Calculated properties

Within DFT-r2SCAN, CsCuS (Cmcm) (+2.4% uniaxial strain along [010]) is found to have an a of 5.291 angstrom, a length of lattice vector b of 15.28 angstrom, a lattice parameter c of 5.053 angstrom, a density ρ of 3.715 g/cc, an average nearest-neighbor distance of 2.641 angstrom and a shortest S–neighbor distance in the first coordination shell of 2.150 angstrom.
Within DFT-HSE06, Mg2HgZn5Se8 (P3m1, #156) (-1.5% uniaxial deformation along [11-20]) is found to have an a of 4.113 angstrom, a lattice parameter c of 27.10 angstrom, a density ρ of 5.106 g/cc, an average nearest-neighbor distance of 2.495 angstrom, a shortest Hg–neighbor distance in the first coordination shell of 2.621 angstrom and a distance from mercury to the furthest atom in its first coordination sphere of 2.633 angstrom.
Si5C3 (I-42m, #121) (+3% uniaxial deformation along [001]) was studied in DFT-r2SCAN, where its a equals 4.614 angstrom, its lattice parameter c equals 9.484 angstrom, its density ρ equals 2.903 g/cc, its average nearest-neighbor distance equals 1.977 angstrom, its shortest C–neighbor distance in the first coordination shell equals 1.931 angstrom and its distance from carbon to the furthest atom in its first coordination sphere equals 1.971 angstrom.
Within DFT-r2SCAN, MgZrZn (P4/nmm, #129) ((001) biaxial strain, ε = +3.6%) is found to have an a of 3.234 angstrom, a lattice parameter c of 11.21 angstrom, a density ρ of 5.126 g/cc, an average nearest-neighbor distance of 2.835 angstrom, a shortest Zr–neighbor distance in the first coordination shell of 2.906 angstrom and a distance from zirconium to the furthest atom in its first coordination sphere of 3.234 angstrom.